Simulation summary

In$_{2}$SnS in #122 (-1.5% isotropic strain within the (001) plane) was studied in PET-OMat-S (machine-learned potential), where its energy relative to the unstrained cell equals 2.068 meV/atom and its mean in-plane stress, positive in tension equals -0.694 GPa.

Within PBEsol, Ga$_{2}$FeAsS$_{3}$ in #8 (remark: not the ground state) is found to have a density of states within about 0.2 eV of the Fermi level of 0.618 states/eV per atom, a spin polarisation near the Fermi level of -28.27 % and a largest spin moment on one atom of 2.878 μB.

Within r2SCAN, SrSi$_{2}$ in #194 (remark: doubtful) is found to have a Drude plasma energy (along c) of 3.798 eV.

Pb3ZnSSe3 in Amm2 was studied in HSE06, where its volume equals 28.2 Å³ per atom.

LaPdGaSi in #160 was studied in r2SCAN, where its formation energy equals -0.85 eV per atom.

TaV$_{2}$Mo$_{5}$ in #139 was studied in r2SCAN (remark: without LO-TO splitting), where its highest zone-center phonon equals 319 cm⁻¹.

Sn2PAs in R3m was studied in r2SCAN, where its electron effective mass equals 0.41 electron masses.

Within HSE12+SOC, Nb$_{2}$Se in #129 is found to have a calculated band gap of 0.00 eV.

Within r2SCAN, ScTaAl$_{4}$ in #216 is found to have a volume of 16.5 Å³ per atom.

Within rVV10, AuNO$_{2}$F$_{6}$ in #10 (at 2 GPa) is found to have a lowest optical phonon at the zone centre (negative if imaginary) of 38.23 cm⁻¹.

Within MACE-MPA-0 (machine-learned potential), PbGeTe$_{4}$ in #97 (-0.5% isotropic strain within the (001) plane) is found to have a lowest optical phonon at the zone centre (negative if imaginary) of -97.03 cm⁻¹.

Within PBEsol, Ga$_{3}$BN$_{4}$ in #215 is found to have a mean lattice thermal conductivity at 300 K of 81.09 W/(m K) and a mean lattice thermal conductivity at 300 K with a single isotope of each element of 90.82 W/(m K).

Ti$_{2}$Zr$_{4}$N$_{3}$ in #8 was studied in r2SCAN, where its mean distance from the Zr site to its 3 nearest neighbours equals 2.282 Å.

BaZrN$_{2}$ in #122 was studied in SCAN, where its formation energy equals -1.46 eV per atom.

Within LDA, Ni$_{2}$CuAgC$_{8}$N$_{8}$ in #38 (remark: doubtful: the run may have ended in a false, metastable or unconverged electronic or spin state) is found to have a magnetic moment of 0.00 μB per atom.

Within HSE06, InAl$_{2}$Sn in #225 is found to have a formation energy of 0.25 eV per atom.

Mg$_{3}$CuZn$_{2}$ in #123 was studied in vdW-DF3-opt2 (remark: doubtful: it includes the strain energy of another functional's geometry), where its formation energy equals -0.09 eV per atom.

Within rVV10, Mg3PtAl3Si2 in P-62m is found to have a formation energy of -0.35 eV per atom.

ScAlB4 in Pmmm was studied in r2SCAN, where its volume equals 9.2 Å³ per atom.

Within PBEsol, Li2Sr2PSb in P-6m2 is found to have an elastic Debye temperature of 325.3 K.

rock-salt ZrC was studied in AM05, where its density of states within about 0.2 eV of the Fermi level equals 0.154 states/eV per atom and its mean Fermi velocity equals 5.580 10⁵ m/s.

LaIn$_{2}$Ge$_{2}$ in #164 was studied in r2SCAN, where its phonon-limited resistivity at 300 K equals 65.2 μΩ cm.

Within PBEsol, ordered In$_{0.25}$Al$_{0.75}$N in #38 (uniaxially strained by -0.8% along [100]) is found to have an energy relative to the unstrained cell of 0.620 meV/atom and a uniaxial stress, positive in tension of -2.088 GPa.

Within vdW-DF3-opt2, MgY$_{3}$O in #221 (remark: without LO-TO splitting) is found to have a highest zone-center phonon of 369 cm⁻¹.

Na2PdO3 in C2/m was studied in SevenNet-0 (machine-learned potential), where its bulk modulus equals 87 GPa.

Within r2SCAN, D019 WCo3 in P63/mmc (+3% biaxial strain in the (10-10) plane, other dimensions held) is found to have a lowest optical phonon at the zone centre (negative if imaginary) of 79.75 cm⁻¹.

Within MACE-MPA-0 (machine-learned potential), ordered Cs$_{0.5}$Rb$_{0.5}$PbBr$_{3}$ in #31 is found to have a formation energy of -1.46 eV per atom.

Within r2SCAN, ordered Mg$_{0.25}$Zn$_{0.75}$S$_{0.5}$Se$_{0.5}$ in #6 is found to have a volume of 22.0 Å³ per atom.

Within HSE06, orthorhombic Mo$_{2}$NiB$_{2}$ is found to have a density of states within about 0.2 eV of the Fermi level of 0.257 states/eV per atom.

Within PET-OMat-S+D3(BJ) (machine-learned potential), 1T-HfS$_{2}$ in #164 (at 2 GPa) is found to have a mean lattice thermal conductivity at 300 K of 12.83 W/(m K), a lattice thermal conductivity across the c axis at 300 K of 16.68 W/(m K), a lattice thermal conductivity along the c axis at 300 K of 5.137 W/(m K) and a mean lattice thermal conductivity at 300 K with a single isotope of each element of 12.96 W/(m K).

Ba4Zn2As3P in Cm was studied in r2SCAN, where its electron effective mass equals 0.50 electron masses.

ordered Mg$_{0.2}$Cd$_{0.8}$Se in #160 was studied in HISS, where its electron effective mass equals 0.14 electron masses.